Simulation summary

Compound  Symmetry  System  Functional  Remark  Result  experimental value
PbS  Cmcm  interstitial Mg  the study of a defect (r2SCAN+rVV10, against HSE06's band edges)  -  energy of formation of the defect with the Fermi energy at the gap centre, in the growth limit that favours it 1.11 eV  -
germanium-I  -  Na_i  a hydrogen-like model (on r2SCAN's band mass)  a hydrogen-like estimate  depth of the donor charge transition level from the CBM 0.01 eV; trap depth of the deepest defect level, relative to the nearest band edge 0.01 eV  -
(01-12) Fe3Ge2 surface  R-3m  -  DFT-r2SCAN  -  surface energy σ 1.4 J/m2  -
β-Cu2V2O7  C2/c  -  DFT-r2SCAN  -  particle elongation (Gibbs–Wulff construction) 1.1; equilibrium morphology flatness 1.179; area fraction of the dominant facet family in the Wulff shape 29 %; weighted surface energy of the Wulff shape 0.58 J/m2; formation energy of a 5-nanometer particle -1.825 eV per atom; particle sphericity from the Wulff construction 0.92  -
Ho5Os2Te2  Cmce  -  DFT-HSE06  4f levels left out  computed E_gap 0.0 eV  -
CsDyCdSe3  Cmcm  -  DFT-HSE06  4f levels left out  computed E_gap 3.1 eV  band gap = 2.57 eV (single crystal, (010) face)
R-niobium pentoxide  -  Nb_i  the study of a defect in HSE06 (with r2SCAN's lattice and size correction)  -  deepest defect level from the nearest band edge (HSE06) 1.24 eV  -
NASICON-type PbTi4(PO4)6  -  -  DFT-HSE06  -  computed smallest valence-to-conduction band separation at the same k-point 4.55 eV; computed band-gap energy (incl. SOC) 4.53 eV  -
Zr7TaPd16Ga8  Fm-3m  -  DFT-r2SCAN  -  magnetic moment per atom 0.0 μ_B/atom  -
HfGe2O6  P42/mnm  -  the study of doping limits (r2SCAN, against HSE06's band edges)  -  p-type doping limit above the VBM 0.89 eV; E_CBM − E_pin for n-type doping 0.38 eV  -
Sc3As2  Pnma  -  DFT-r2SCAN  the magnetic order is undecided  magnetic moment per atom 0.2 μ_B/atom  -
La7Mo7O30  R-3  -  r2SCAN+U  -  O vacancy formation energy E_vac at the surface 3.91 eV  -